First-principles data

Crystal & Space group & System & Theory & Calculated smallest valence-to-conduction band gap at the same k-point [eV] \\
\hline
ScInS2 & R3m & at 2 GPa & M06-SX & 2.321 \\
Pt$_{2}$Ti$_{2}$S$_{3}$Se$_{5}$ & Pm, no. 6 & - & HSE06 & 0.525 \\